Within PBEsol, a neutral gallium vacancy defect (Va$_\text{Ga}$) in MgV$_{2}$Ga$_{4}$ in I4/mmm (28-atom cell, from the pure elements) is found to have a formation energy of 1.50 eV.
Within r2SCAN+rVV10, silver in Fm$\bar{3}$m is found to have a density of states within about 0.4 eV of the Fermi level of 0.257 states/eV per atom.